Relaxed structures from a DFT study of Sb at the Σ5 (210)[001] symmetric tilt grain boundary in bcc Mo

They can include metastable forms and reference structures, such as a clean host or a free molecule. Learned potentials proposed many of the starting structures, and made any amorphous part.

A periodic cell (145 Mo and 1 Sb atoms), relaxed in r2SCAN with the first 21 atoms held:
146
Lattice="12.6031 0 0 0 7.0453 0 0 0 26.1918" pbc="T T T"
Mo 9.452 1.679 0
Mo 4.401 1.765 0.131
Mo 6.965 1.769 0.29
Mo 2.405 4.184 1.033
Mo 5.536 4.225 1.046
Mo 8.645 4.182 1.039
Mo 11.814 4.15 1.012
Mo 0.781 6.439 1.406
Mo 10.29 6.401 1.434
Mo 7.126 6.347 1.508
Mo 3.927 6.376 1.476
Mo 11.779 6.347 24.684
Mo 2.375 6.376 24.716
Mo 5.52 6.439 24.786
Mo 8.614 6.401 24.758
Mo 0.765 4.225 25.146
Mo 3.897 4.184 25.158
Mo 7.091 4.15 25.18
Mo 10.26 4.182 25.152
Mo 11.94 1.769 25.902
Mo 1.901 1.765 26.061
Mo 11.819 1.421 2.28
Mo 2.431 1.408 2.368
Mo 5.534 1.392 2.489
Mo 8.661 1.393 2.451
Mo 0.813 3.523 3.022
Mo 10.244 3.524 3.038
Mo 3.977 3.538 3.065
Mo 7.096 3.531 3.085
Mo 2.379 5.665 3.704
Mo 5.532 5.657 3.739
Mo 8.686 5.655 3.728
Mo 11.838 5.664 3.659
Mo 0.803 0.694 4.398
Mo 3.951 0.696 4.438
Mo 10.268 0.688 4.417
Mo 7.106 0.695 4.458
Mo 2.377 2.83 5.137
Mo 11.832 2.836 5.122
Mo 5.53 2.843 5.199
Mo 8.684 2.828 5.171
Mo 0.809 4.931 5.795
Mo 3.958 4.941 5.842
Mo 10.256 4.928 5.808
Mo 7.104 4.94 5.857
Mo 2.386 0.006 6.529
Mo 11.834 0.003 6.493
Mo 5.529 0 6.583
Mo 8.675 0.002 6.553
Mo 0.804 2.104 7.218
Mo 10.256 2.1 7.233
Mo 3.954 2.108 7.269
Mo 7.105 2.107 7.284
Mo 2.394 4.209 7.915
Mo 8.67 4.208 7.945
Mo 11.833 4.203 7.924
Mo 5.534 4.221 7.987
Mo 0.852 6.362 8.561
Mo 10.202 6.359 8.57
Mo 3.974 6.348 8.672
Mo 7.095 6.345 8.694
Mo 2.387 1.403 9.375
Mo 5.532 1.382 9.428
Mo 8.67 1.393 9.399
Mo 11.832 1.36 9.384
Mo 0.812 3.493 9.981
Mo 10.245 3.471 9.999
Mo 3.942 3.518 10.052
Mo 7.104 3.519 10.072
Sb 11.814 5.723 10.627
Mo 8.73 5.639 10.728
Mo 2.362 5.65 10.652
Mo 5.51 5.622 10.82
Mo 7.066 0.608 11.698
Mo 4 0.652 11.664
Mo 10.151 0.747 11.712
Mo 0.881 0.769 11.662
Mo 11.841 2.837 12.07
Mo 2.348 2.874 12.068
Mo 5.509 2.886 12.089
Mo 8.696 2.871 12.08
Mo 0.686 5.286 12.859
Mo 10.671 5.272 13.035
Mo 3.157 5.407 13.116
Mo 8.191 5.33 13.244
Mo 5.642 5.278 13.387
Mo 0.796 2.935 14.128
Mo 3.956 2.881 14.143
Mo 10.194 2.903 14.149
Mo 7.068 2.84 14.156
Mo 11.821 0.649 14.515
Mo 2.312 0.659 14.528
Mo 5.476 0.702 14.602
Mo 8.669 0.679 14.576
Mo 0.774 5.649 15.386
Mo 10.168 5.655 15.486
Mo 3.942 5.659 15.561
Mo 7.066 5.667 15.594
Mo 11.786 3.536 16.141
Mo 2.361 3.526 16.157
Mo 5.505 3.523 16.196
Mo 8.618 3.518 16.188
Mo 0.763 1.391 16.768
Mo 3.918 1.399 16.824
Mo 7.065 1.398 16.85
Mo 10.22 1.392 16.802
Mo 2.338 6.367 17.529
Mo 11.797 6.368 17.521
Mo 5.493 6.358 17.573
Mo 8.643 6.362 17.562
Mo 0.768 4.229 18.215
Mo 10.219 4.226 18.245
Mo 3.921 4.222 18.278
Mo 7.068 4.217 18.306
Mo 2.343 2.121 18.929
Mo 11.793 2.122 18.917
Mo 5.493 2.11 18.965
Mo 8.642 2.114 18.954
Mo 0.769 0.01 19.612
Mo 10.218 0.008 19.637
Mo 3.917 0.01 19.665
Mo 7.069 0.006 19.692
Mo 11.796 4.95 20.337
Mo 2.344 4.949 20.353
Mo 5.495 4.94 20.389
Mo 8.646 4.943 20.377
Mo 0.767 2.842 20.999
Mo 10.218 2.84 21.026
Mo 3.915 2.838 21.058
Mo 7.066 2.835 21.09
Mo 2.348 0.702 21.748
Mo 11.795 0.701 21.729
Mo 5.495 0.699 21.794
Mo 8.635 0.696 21.775
Mo 0.769 5.66 22.451
Mo 3.92 5.668 22.498
Mo 7.068 5.671 22.534
Mo 10.22 5.661 22.473
Mo 2.326 3.538 23.125
Mo 11.811 3.531 23.106
Mo 5.488 3.529 23.17
Mo 8.662 3.531 23.153
Mo 0.765 1.388 23.712
Mo 10.239 1.398 23.742
Mo 3.868 1.41 23.824
Mo 7.08 1.422 23.92

A slab (145 Mo and 1 Sb atoms), relaxed in r2SCAN with the first 21 atoms held:
146
Lattice="12.6031 0 0 0 7.0453 0 0 0 38.36" pbc="T T F"
Mo 2.376 6.385 17.696
Mo 5.518 6.445 17.735
Mo 8.611 6.407 17.716
Mo 11.773 6.369 17.674
Mo 0.765 4.234 18.107
Mo 3.894 4.19 18.112
Mo 7.087 4.167 18.13
Mo 10.257 4.192 18.113
Mo 11.947 1.785 18.876
Mo 1.913 1.766 19.008
Mo 9.458 1.677 19.153
Mo 4.397 1.759 19.28
Mo 6.964 1.787 19.431
Mo 2.398 4.194 20.187
Mo 5.528 4.236 20.19
Mo 8.638 4.195 20.188
Mo 11.805 4.174 20.171
Mo 0.776 6.447 20.563
Mo 3.915 6.391 20.597
Mo 7.118 6.372 20.633
Mo 10.282 6.41 20.575
Mo 5.483 4.87 6.5
Mo 8.653 4.868 6.496
Mo 0.77 2.699 7.138
Mo 3.974 2.872 7.112
Mo 7.069 2.877 7.059
Mo 10.164 2.875 7.109
Mo 2.33 0.799 7.702
Mo 5.488 0.793 7.72
Mo 8.652 0.792 7.715
Mo 11.811 0.8 7.699
Mo 7.069 5.645 8.319
Mo 3.935 5.663 8.334
Mo 10.205 5.665 8.329
Mo 0.769 5.756 8.419
Mo 2.343 3.559 9.048
Mo 11.798 3.56 9.043
Mo 5.495 3.537 9.119
Mo 8.643 3.536 9.115
Mo 0.769 1.434 9.794
Mo 3.906 1.422 9.777
Mo 7.069 1.404 9.781
Mo 10.233 1.423 9.77
Mo 2.333 6.355 10.459
Mo 5.481 6.356 10.502
Mo 8.657 6.355 10.496
Mo 11.808 6.356 10.454
Mo 0.769 4.246 11.176
Mo 3.913 4.253 11.188
Mo 7.068 4.256 11.215
Mo 10.226 4.254 11.179
Mo 2.348 2.133 11.891
Mo 5.499 2.134 11.914
Mo 8.638 2.133 11.909
Mo 11.793 2.132 11.885
Mo 0.771 0.022 12.575
Mo 3.927 0.026 12.603
Mo 7.067 0.031 12.628
Mo 10.21 0.025 12.59
Mo 2.348 4.968 13.305
Mo 5.497 4.958 13.328
Mo 8.639 4.959 13.321
Mo 11.794 4.968 13.295
Mo 0.769 2.861 13.96
Mo 3.922 2.858 13.998
Mo 7.068 2.854 14.026
Mo 10.215 2.86 13.978
Mo 2.352 0.716 14.713
Mo 5.497 0.714 14.736
Mo 8.634 0.711 14.724
Mo 11.793 0.715 14.699
Mo 0.77 5.678 15.411
Mo 3.924 5.683 15.441
Mo 10.215 5.677 15.427
Mo 7.066 5.687 15.47
Mo 5.486 3.547 16.11
Mo 8.66 3.549 16.102
Mo 2.325 3.557 16.085
Mo 11.809 3.552 16.071
Mo 0.764 1.408 16.666
Mo 10.24 1.413 16.699
Mo 3.875 1.422 16.77
Mo 7.083 1.433 16.864
Mo 11.806 1.439 21.441
Mo 2.415 1.423 21.521
Mo 5.527 1.409 21.631
Mo 8.655 1.415 21.606
Mo 0.799 3.547 22.185
Mo 3.966 3.556 22.215
Mo 7.088 3.552 22.231
Mo 10.231 3.554 22.198
Mo 11.826 5.691 22.832
Mo 2.366 5.684 22.852
Mo 5.522 5.677 22.886
Mo 8.678 5.68 22.88
Mo 0.791 0.715 23.561
Mo 3.938 0.715 23.586
Mo 7.099 0.718 23.606
Mo 10.258 0.714 23.573
Mo 2.367 2.86 24.29
Mo 5.521 2.864 24.34
Mo 8.676 2.858 24.33
Mo 11.822 2.856 24.279
Mo 0.791 4.956 24.964
Mo 3.941 4.966 24.989
Mo 7.098 4.967 25.003
Mo 10.252 4.961 24.985
Mo 2.364 0.035 25.682
Mo 5.518 0.029 25.719
Mo 8.68 0.023 25.724
Mo 11.826 0.03 25.676
Mo 0.792 2.137 26.383
Mo 3.94 2.135 26.399
Mo 7.099 2.137 26.422
Mo 10.249 2.135 26.416
Mo 2.369 4.258 27.089
Mo 5.527 4.255 27.128
Mo 8.67 4.251 27.131
Mo 11.82 4.255 27.09
Mo 0.792 6.357 27.768
Mo 3.952 6.351 27.822
Mo 7.089 6.357 27.827
Mo 10.232 6.355 27.824
Mo 2.367 1.409 28.525
Mo 5.538 1.421 28.54
Mo 8.67 1.417 28.534
Mo 11.812 1.417 28.517
Mo 0.803 3.531 29.173
Mo 3.943 3.53 29.203
Mo 10.245 3.544 29.245
Mo 7.09 3.56 29.264
Mo 8.63 5.728 29.936
Mo 11.878 5.685 29.892
Mo 2.377 5.653 29.983
Mo 5.507 5.68 29.966
Mo 10.231 0.737 30.644
Mo 0.816 0.772 30.57
Mo 3.956 0.801 30.607
Mo 7.08 0.755 30.59
Mo 8.731 2.813 31.159
Mo 11.876 2.821 31.171
Mo 5.448 2.865 31.193
Mo 2.345 2.89 31.253
Mo 0.76 4.859 31.835
Mo 3.9 4.887 31.818
Sb 10.294 5.071 32.18

A slab (146 Mo and 1 Sb atoms), relaxed in r2SCAN with the first 21 atoms held:
147
Lattice="12.6031 0 0 0 7.0453 0 0 0 38.36" pbc="T T F"
Mo 2.376 6.385 17.696
Mo 5.518 6.445 17.735
Mo 8.611 6.407 17.716
Mo 11.773 6.369 17.674
Mo 0.765 4.234 18.107
Mo 3.894 4.19 18.112
Mo 7.087 4.167 18.13
Mo 10.257 4.192 18.113
Mo 11.947 1.785 18.876
Mo 1.913 1.766 19.008
Mo 9.458 1.677 19.153
Mo 4.397 1.759 19.28
Mo 6.964 1.787 19.431
Mo 2.398 4.194 20.187
Mo 5.528 4.236 20.19
Mo 8.638 4.195 20.188
Mo 11.805 4.174 20.171
Mo 0.776 6.447 20.563
Mo 3.915 6.391 20.597
Mo 7.118 6.372 20.633
Mo 10.282 6.41 20.575
Sb 2.409 5.062 6.116
Mo 5.484 4.849 6.462
Mo 8.618 4.88 6.483
Mo 7.062 2.88 7.05
Mo 0.841 2.809 7.137
Mo 3.992 2.817 7.128
Mo 10.162 2.859 7.109
Mo 2.343 0.731 7.65
Mo 11.793 0.75 7.71
Mo 5.531 0.765 7.729
Mo 8.671 0.794 7.698
Mo 7.092 5.644 8.32
Mo 10.221 5.673 8.337
Mo 0.74 5.725 8.357
Mo 3.99 5.682 8.405
Mo 2.354 3.54 9.046
Mo 11.803 3.555 9.035
Mo 5.517 3.525 9.127
Mo 8.656 3.524 9.103
Mo 0.777 1.413 9.76
Mo 3.922 1.414 9.778
Mo 7.081 1.403 9.78
Mo 10.248 1.415 9.766
Mo 8.664 6.344 10.485
Mo 2.34 6.353 10.468
Mo 5.508 6.351 10.531
Mo 11.799 6.352 10.472
Mo 0.775 4.248 11.161
Mo 10.236 4.25 11.179
Mo 3.93 4.253 11.201
Mo 7.082 4.252 11.219
Mo 2.356 2.132 11.877
Mo 5.505 2.132 11.916
Mo 8.65 2.129 11.907
Mo 11.806 2.132 11.877
Mo 0.781 0.021 12.568
Mo 3.935 0.026 12.608
Mo 7.077 0.031 12.633
Mo 10.222 0.023 12.588
Mo 2.355 4.963 13.303
Mo 5.503 4.951 13.335
Mo 8.648 4.955 13.322
Mo 11.802 4.963 13.297
Mo 0.776 2.858 13.954
Mo 3.925 2.853 14.001
Mo 7.074 2.854 14.029
Mo 10.223 2.857 13.976
Mo 2.355 0.713 14.712
Mo 5.502 0.711 14.737
Mo 8.639 0.708 14.725
Mo 11.798 0.714 14.694
Mo 0.775 5.676 15.409
Mo 3.928 5.682 15.442
Mo 10.222 5.675 15.424
Mo 7.072 5.685 15.472
Mo 5.49 3.544 16.114
Mo 8.664 3.546 16.102
Mo 11.812 3.549 16.07
Mo 2.327 3.555 16.084
Mo 0.767 1.406 16.665
Mo 10.243 1.411 16.699
Mo 3.876 1.421 16.77
Mo 7.087 1.433 16.862
Mo 11.808 1.437 21.444
Mo 2.418 1.424 21.525
Mo 5.529 1.411 21.633
Mo 8.656 1.416 21.606
Mo 0.803 3.545 22.181
Mo 3.968 3.559 22.213
Mo 7.089 3.552 22.226
Mo 10.235 3.554 22.196
Mo 11.83 5.69 22.836
Mo 2.369 5.685 22.859
Mo 5.522 5.68 22.888
Mo 8.681 5.681 22.877
Mo 0.796 0.715 23.564
Mo 3.94 0.716 23.582
Mo 7.103 0.718 23.604
Mo 10.264 0.713 23.569
Mo 2.371 2.86 24.297
Mo 5.524 2.868 24.341
Mo 8.681 2.863 24.327
Mo 11.829 2.858 24.279
Mo 0.796 4.952 24.96
Mo 3.943 4.969 24.992
Mo 7.103 4.967 24.993
Mo 10.259 4.964 24.982
Mo 2.365 0.034 25.695
Mo 5.523 0.032 25.722
Mo 8.684 0.03 25.715
Mo 11.833 0.034 25.681
Mo 0.798 2.14 26.388
Mo 3.943 2.13 26.402
Mo 7.103 2.138 26.417
Mo 10.259 2.129 26.395
Mo 2.373 4.26 27.1
Mo 5.531 4.261 27.125
Mo 8.674 4.259 27.119
Mo 11.828 4.259 27.093
Mo 0.798 6.354 27.772
Mo 3.96 6.358 27.829
Mo 7.103 6.352 27.824
Mo 10.243 6.357 27.822
Mo 2.378 1.415 28.537
Mo 5.537 1.433 28.535
Mo 8.668 1.432 28.53
Mo 11.824 1.414 28.532
Mo 0.8 3.54 29.183
Mo 3.953 3.534 29.198
Mo 10.25 3.534 29.193
Mo 7.102 3.576 29.246
Mo 2.381 5.663 29.972
Mo 5.529 5.707 29.958
Mo 8.675 5.706 29.954
Mo 11.822 5.662 29.968
Mo 0.8 0.778 30.572
Mo 3.97 0.812 30.61
Mo 7.102 0.775 30.575
Mo 10.233 0.811 30.605
Mo 5.476 2.881 31.193
Mo 8.729 2.88 31.19
Mo 2.353 2.892 31.273
Mo 11.849 2.89 31.27
Mo 3.912 4.9 31.802
Mo 10.292 4.902 31.798
Mo 0.797 4.784 31.855

A slab (146 Mo and 1 Sb atoms), relaxed in r2SCAN with the first 21 atoms held:
147
Lattice="12.6031 0 0 0 7.0453 0 0 0 38.36" pbc="T T F"
Mo 2.376 6.385 17.696
Mo 5.518 6.445 17.735
Mo 8.611 6.407 17.716
Mo 11.773 6.369 17.674
Mo 0.765 4.234 18.107
Mo 3.894 4.19 18.112
Mo 7.087 4.167 18.13
Mo 10.257 4.192 18.113
Mo 11.947 1.785 18.876
Mo 1.913 1.766 19.008
Mo 9.458 1.677 19.153
Mo 4.397 1.759 19.28
Mo 6.964 1.787 19.431
Mo 2.398 4.194 20.187
Mo 5.528 4.236 20.19
Mo 8.638 4.195 20.188
Mo 11.805 4.174 20.171
Mo 0.776 6.447 20.563
Mo 3.915 6.391 20.597
Mo 7.118 6.372 20.633
Mo 10.282 6.41 20.575
Mo 5.481 4.863 6.501
Mo 8.65 4.861 6.498
Mo 0.768 2.692 7.139
Mo 3.972 2.865 7.113
Mo 7.067 2.87 7.061
Mo 10.162 2.868 7.109
Mo 2.328 0.792 7.703
Mo 5.486 0.787 7.721
Mo 8.65 0.786 7.717
Mo 11.809 0.794 7.7
Mo 7.067 5.638 8.32
Mo 3.933 5.657 8.335
Mo 10.202 5.659 8.33
Mo 0.767 5.75 8.42
Mo 2.341 3.553 9.048
Mo 11.796 3.554 9.044
Mo 5.494 3.531 9.12
Mo 8.642 3.53 9.116
Mo 0.767 1.428 9.794
Mo 3.904 1.416 9.778
Mo 7.067 1.398 9.782
Mo 10.232 1.417 9.771
Mo 2.331 6.349 10.46
Mo 5.479 6.35 10.503
Mo 8.656 6.35 10.498
Mo 11.806 6.35 10.455
Mo 0.767 4.24 11.177
Mo 3.912 4.248 11.189
Mo 10.224 4.249 11.18
Mo 7.067 4.25 11.216
Mo 2.346 2.129 11.891
Mo 5.497 2.129 11.915
Mo 8.637 2.128 11.91
Mo 11.792 2.128 11.886
Mo 0.77 0.018 12.575
Mo 3.926 0.021 12.604
Mo 7.065 0.027 12.629
Mo 10.208 0.02 12.59
Mo 2.346 4.964 13.306
Mo 5.496 4.954 13.329
Mo 8.637 4.955 13.322
Mo 11.792 4.964 13.296
Mo 0.768 2.857 13.96
Mo 3.92 2.855 13.999
Mo 7.066 2.85 14.027
Mo 10.214 2.857 13.978
Mo 2.351 0.713 14.714
Mo 5.496 0.711 14.736
Mo 8.633 0.708 14.725
Mo 11.792 0.713 14.699
Mo 0.769 5.675 15.411
Mo 3.923 5.681 15.441
Mo 10.214 5.675 15.427
Mo 7.065 5.685 15.47
Mo 5.486 3.545 16.111
Mo 8.659 3.547 16.103
Mo 2.324 3.555 16.085
Mo 11.808 3.551 16.071
Mo 0.764 1.407 16.666
Mo 10.239 1.411 16.7
Mo 3.874 1.421 16.77
Mo 7.082 1.432 16.865
Mo 11.808 1.435 21.445
Mo 2.417 1.421 21.525
Mo 5.527 1.409 21.634
Mo 8.655 1.413 21.603
Mo 0.803 3.543 22.181
Mo 7.088 3.549 22.225
Mo 3.966 3.557 22.214
Mo 10.235 3.55 22.194
Mo 11.831 5.686 22.835
Mo 2.368 5.681 22.863
Mo 5.52 5.676 22.888
Mo 8.68 5.677 22.874
Mo 0.797 0.712 23.567
Mo 3.938 0.712 23.585
Mo 7.099 0.714 23.602
Mo 10.264 0.709 23.565
Mo 2.37 2.855 24.303
Mo 5.521 2.863 24.342
Mo 8.679 2.857 24.32
Mo 11.831 2.854 24.279
Mo 0.799 4.947 24.964
Mo 3.939 4.962 24.998
Mo 7.099 4.961 24.989
Mo 10.259 4.958 24.977
Mo 2.365 0.028 25.705
Mo 5.517 0.022 25.719
Mo 8.683 0.024 25.709
Mo 11.837 0.027 25.676
Mo 0.799 2.139 26.395
Mo 3.939 2.127 26.41
Mo 7.099 2.135 26.41
Mo 10.259 2.125 26.386
Mo 2.374 4.255 27.122
Mo 5.524 4.256 27.127
Mo 8.672 4.252 27.11
Mo 11.832 4.255 27.093
Mo 7.104 6.343 27.811
Mo 10.24 6.347 27.81
Mo 0.791 6.356 27.778
Mo 3.962 6.357 27.84
Mo 2.377 1.408 28.549
Mo 5.553 1.425 28.512
Mo 8.669 1.423 28.525
Mo 11.807 1.412 28.506
Mo 0.794 3.526 29.21
Mo 3.957 3.51 29.23
Mo 10.249 3.524 29.183
Mo 7.104 3.566 29.242
Mo 5.546 5.687 29.947
Mo 8.676 5.687 29.948
Mo 2.378 5.639 29.978
Mo 11.811 5.648 29.956
Mo 7.108 0.766 30.549
Mo 0.726 0.746 30.592
Mo 4.024 0.783 30.637
Mo 10.233 0.807 30.578
Mo 5.511 2.847 31.2
Mo 8.738 2.869 31.19
Mo 11.827 2.877 31.268
Mo 2.343 2.856 31.36
Mo 3.899 4.909 31.815
Mo 10.293 4.862 31.804
Mo 0.814 4.862 31.863
Sb 2.354 0.131 32.782

A slab (145 Mo and 1 Sb atoms), relaxed in r2SCAN with the first 21 atoms held:
146
Lattice="12.6031 0 0 0 7.0453 0 0 0 38.36" pbc="T T F"
Mo 2.376 6.385 17.696
Mo 5.518 6.445 17.735
Mo 8.611 6.407 17.716
Mo 11.773 6.369 17.674
Mo 0.765 4.234 18.107
Mo 3.894 4.19 18.112
Mo 7.087 4.167 18.13
Mo 10.257 4.192 18.113
Mo 11.947 1.785 18.876
Mo 1.913 1.766 19.008
Mo 9.458 1.677 19.153
Mo 4.397 1.759 19.28
Mo 6.964 1.787 19.431
Mo 2.398 4.194 20.187
Mo 5.528 4.236 20.19
Mo 8.638 4.195 20.188
Mo 11.805 4.174 20.171
Mo 0.776 6.447 20.563
Mo 3.915 6.391 20.597
Mo 7.118 6.372 20.633
Mo 10.282 6.41 20.575
Mo 5.481 4.863 6.501
Mo 8.651 4.862 6.498
Mo 0.768 2.692 7.139
Mo 3.972 2.865 7.113
Mo 7.067 2.87 7.061
Mo 10.162 2.869 7.11
Mo 2.329 0.792 7.703
Mo 5.486 0.787 7.721
Mo 8.65 0.786 7.717
Mo 11.809 0.794 7.699
Mo 7.067 5.639 8.321
Mo 3.933 5.657 8.335
Mo 10.203 5.659 8.331
Mo 0.767 5.75 8.42
Mo 2.341 3.553 9.048
Mo 11.796 3.555 9.044
Mo 5.494 3.531 9.121
Mo 8.642 3.53 9.116
Mo 0.768 1.428 9.795
Mo 3.904 1.416 9.778
Mo 7.067 1.398 9.782
Mo 10.232 1.417 9.771
Mo 2.331 6.349 10.46
Mo 8.656 6.35 10.498
Mo 5.479 6.35 10.503
Mo 11.806 6.35 10.455
Mo 0.767 4.24 11.177
Mo 3.912 4.248 11.19
Mo 10.224 4.249 11.18
Mo 7.067 4.25 11.216
Mo 2.347 2.129 11.891
Mo 5.497 2.129 11.915
Mo 8.637 2.128 11.91
Mo 11.792 2.128 11.886
Mo 0.77 0.018 12.575
Mo 3.926 0.021 12.604
Mo 7.066 0.027 12.629
Mo 10.208 0.02 12.591
Mo 2.347 4.964 13.306
Mo 5.496 4.954 13.329
Mo 8.637 4.955 13.322
Mo 11.793 4.964 13.296
Mo 0.768 2.857 13.96
Mo 3.921 2.855 13.999
Mo 7.067 2.85 14.027
Mo 10.214 2.857 13.979
Mo 2.351 0.713 14.714
Mo 5.496 0.711 14.736
Mo 8.633 0.708 14.725
Mo 11.792 0.712 14.699
Mo 0.769 5.675 15.411
Mo 3.924 5.681 15.442
Mo 10.214 5.675 15.428
Mo 7.066 5.685 15.47
Mo 5.486 3.544 16.111
Mo 8.66 3.546 16.102
Mo 2.324 3.555 16.085
Mo 11.808 3.55 16.071
Mo 0.764 1.406 16.666
Mo 10.239 1.411 16.7
Mo 3.874 1.421 16.77
Mo 7.082 1.432 16.866
Mo 11.81 1.433 21.436
Mo 2.417 1.42 21.518
Mo 5.528 1.406 21.632
Mo 8.657 1.411 21.605
Mo 0.803 3.542 22.187
Mo 7.089 3.548 22.23
Mo 10.235 3.548 22.196
Mo 3.968 3.553 22.213
Mo 11.829 5.687 22.832
Mo 2.37 5.682 22.857
Mo 5.524 5.674 22.888
Mo 8.679 5.675 22.878
Mo 0.796 0.706 23.56
Mo 3.942 0.712 23.591
Mo 7.102 0.711 23.603
Mo 10.261 0.709 23.579
Mo 11.831 2.849 24.27
Mo 2.368 2.851 24.288
Mo 5.525 2.858 24.341
Mo 8.678 2.854 24.326
Mo 0.796 4.948 24.962
Mo 3.944 4.955 24.993
Mo 7.102 4.966 25.006
Mo 10.257 4.95 24.982
Mo 2.365 0.024 25.694
Mo 5.524 0.024 25.72
Mo 8.681 0.023 25.713
Mo 11.832 0.024 25.68
Mo 0.797 2.132 26.377
Mo 3.949 2.125 26.41
Mo 7.102 2.131 26.417
Mo 10.252 2.123 26.405
Mo 2.374 4.244 27.092
Mo 5.532 4.246 27.117
Mo 8.671 4.245 27.111
Mo 11.825 4.242 27.084
Mo 0.797 6.346 27.764
Mo 3.96 6.34 27.823
Mo 10.241 6.338 27.815
Mo 7.101 6.359 27.856
Mo 2.373 1.394 28.542
Mo 5.527 1.426 28.529
Mo 8.677 1.426 28.524
Mo 11.827 1.393 28.538
Mo 0.799 3.536 29.178
Mo 3.945 3.534 29.194
Mo 10.256 3.534 29.189
Mo 7.101 3.539 29.251
Mo 5.496 5.657 29.925
Mo 8.707 5.656 29.92
Mo 2.369 5.652 29.96
Mo 11.832 5.651 29.956
Mo 0.799 0.765 30.561
Mo 4 0.777 30.589
Mo 10.2 0.776 30.583
Sb 7.102 0.666 31.005
Mo 5.406 2.966 31.189
Mo 8.796 2.965 31.186
Mo 2.347 2.884 31.275
Mo 11.853 2.882 31.273
Mo 3.853 4.889 31.82
Mo 10.348 4.89 31.816
Mo 0.797 4.731 31.881
